First-principles data

Formula, Space group, System, Theory, Remark, Result
amorphous In-Zn oxide (In:Zn = 1:2), -, "O atom (bonded to 2 In and 2 Zn; 3.03 Å from the defect) at an O vacancy (charge +2; the missing O was bonded to 2 In and 2 Zn; nearest metals In at 2.4 Å, Zn at 2.5 Å, Zn at 2.7 Å, In at 2.8 Å and Zn at 2.9 Å)", HSE06 on r2SCAN geometries, such values missed their lab check; a learned potential made the glass; includes a lasting rearrangement of the glass, quadrupole coupling C_Q of ¹⁷O -2.78 MHz
an adlayer of MeCp on Rh(100), -, 1.82 nm² cell, rev-vdW-DF2, -, work function (2.2 per nm²) 3.83 eV; mean Bader charge per adsorbate (2.2 per nm²) -0.27 e; work function (2.8 per nm²) 3.71 eV; mean Bader charge per adsorbate (2.8 per nm²) -0.31 e
monoclinic ZrO2, P21/c, "Sc on Zr's site next to a vacancy of O, in its lowest form at each charge", HSE06, not checked against measurements, "lowest principal value of the elastic dipole (positive if it expands the crystal) (charge -1, Fermi level at the valence band top) -4.8 eV; middle principal value of the elastic dipole (positive if it expands the crystal) (charge -1, Fermi level at the valence band top) -1.7 eV; highest principal value of the elastic dipole (positive if it expands the crystal) (charge -1, Fermi level at the valence band top) 2.5 eV"
unmodified platinum (111), -, "ordered monolayer of the phosphonic acid C12H27O3P (R-PO(OH)2 → RPO3* + H2, R = dodecyl), grafting density 4.28 molecules/nm², 2 per simulation cell", rev-vdW-DF2, -, number of gauche bonds in the tails 0 per cell; mean number of bonds to the surface 3 per molecule; mean bond length from the molecule's O to the surface's Pt 2.07 Å
alpha-quartz O2Si, -, "complex of an Al atom occupying a Si lattice site and the F interstitial (Al(Si)–F(i)), M_tot = 1 μ_B at q = +1, M_tot = 0 μ_B at q = 0", HISS, the same atoms are lower as another defect; from an extrapolated curve; such values missed their lab check, "relaxation energy (charge +1, from the geometry of charge 0) 1.26 eV; Huang Rhys factor (charge +1, from the geometry of charge 0) 25"
amorphous GaZnO_x (Ga/Zn = 2/1), -, "O atom (bonded to 3 Ga; 3.40 Å from the defect) at an O vacancy holding one H (charge -1; as H on metal; the missing O was bonded to 2 Ga and 1 Zn; nearest metals Ga at 1.6 Å, Zn at 1.8 Å, Ga at 3.1 Å, Zn at 3.4 Å and Ga at 3.5 Å)", r2SCAN, such values missed their lab check; a learned potential made the glass; metals trap two of the electrons, quadrupole coupling C_Q of ¹⁷O 5.14 MHz; field-gradient asymmetry η 0.55
a parallel bilayer of GaSe-type AlSe on SnS2 sliding from AbC AbbA to AbC BccB stacking, -, "sites lettered from the bottom, anions in capitals, strained to a common lattice", HSE06-D3(BJ) on r2SCAN+rVV10 geometries, not checked against measurements, change in the electrostatic potential step (vacuum above minus below) -3.8 mV; switchable 2D polarization (half the magnitude of the change in the vertical dipole per area) 0.017 pC/m
rearranged NH2/NH-terminated amorphous Si3N4 after adsorption of 3.4 HCl/nm², -, 1.16 nm² supercell, r2SCAN+rVV10, "a rebuilt layer, which a real surface needn't reach; one patch of a glass that a learned potential made; the starting surface has a lower form", highest occupied level of the slab's upper half (relative to vacuum) -6.42 eV; lowest unoccupied level of the slab's upper half (relative to vacuum) -2.00 eV
reaction Ru(CH2CHCHCH2)(PhEt)* → Ru(PhEt)* + CH2CHCHCH2* on Ru(0001) precovered with 7.5 NH per nm², -, "1.59 nm² cell, PhEt: ethylbenzene", optB88-vdW//rev-vdW-DF2, "the same calculation in rev-vdW-DF2 missed its lab check on clean surfaces' barriers; the layer has a lower arrangement that the search missed; the barrier may be far too high, as the path may not begin at the reactant's lowest pose; a lower path may have been missed; only an estimate, as no saddle converged", energy of the transition state relative to the gas-phase reactant 0.18 eV
a-ZrO2 on a-Al2O3, -, O atom (bonded to 3 Zr at 2.04 to 2.09 Å; 2.3 Å from the defect's centre; 4.2 Å into the amorphous ZrO2 from the interface) at interstitial H (charge -1; 2.0 Å into the amorphous ZrO2 from the interface) in a stack, r2SCAN ΔSCF on HSE06 geometries, atoms' shifts narrowly missed their lab check; one small model of the interface, core-level O 1s binding-energy shift (relative to the same atom without the defect) -0.25 eV
gas-phase formation of Pt(NH2NH)(CH3)(CO)2 and CH4 from Pt(CH3)2(CO)2 and N2H4 by protonolysis, -, -, transition-state theory with Eckart tunneling on CCSD(T)//ωB97X-D3(BJ), "the same calculation in ωB97M-V missed its lab check on rates; its basis overbinds saddles with such heavy atoms, so the barrier is probably too low", "log10 of the rate constant in cm³ molecule⁻¹ s⁻¹ (100 °C, high-pressure limit) -38.3; log10 of the rate constant in cm³ molecule⁻¹ s⁻¹ (200 °C, high-pressure limit) -33.4; log10 of the rate constant in cm³ molecule⁻¹ s⁻¹ (300 °C, high-pressure limit) -30.1; log10 of the rate constant in cm³ molecule⁻¹ s⁻¹ (400 °C, high-pressure limit) -27.7"
a-In–Ga–Zn–O with cation ratio In:Ga:Zn = 3:1:1, -, "In atom (bonded to 5 O; 3.49 Å from the defect) at an O vacancy with one H 4.0 Å away (charge -1; as H on metal; the missing O was bonded to 2 In and 2 Zn; the metals nearest to the vacant site are Ga at 1.6 Å, In at 1.6 Å, Zn at 2.1 Å, Ga at 3.2 Å and Zn at 3.4 Å)", r2SCAN, "such values missed their lab check, which had only other elements; a learned potential made the glass; it may ionize in a larger cell; metals trap two of the electrons, and in HSE06 such forms are almost never as stable as charge +1", quadrupole coupling C_Q of ¹¹⁵In 185 MHz; field-gradient asymmetry η 0.22